crystal  space group  method  result
sodium aluminum double tungstate  C2/c  r2SCAN  m* of holes at 14° from the normal to (100) 5.3 m0; effective hole mass along a direction tilted 14° from the c axis 7.1 m0; mh* (∥ b) 8.8 m0
NpFeCdO6  P4_2nm  r2SCAN+U  mh (∥ ab) 7.9 m0; c-axis hole effective mass 3.9 m0
NiKRbBr4  P2_1/m  r2SCAN+U+rVV10  mh* (∥ b) 2.8 m0; effective hole mass along a direction tilted 10° from the c axis 7.1 m0; m* of holes at 10° from the normal to (100) 17 m0
Be2Zn2K2Si3O11  Imma  r2SCAN  mh* (∥ b) 6.9 m0; a-axis hole mass mh,a 8.8 m0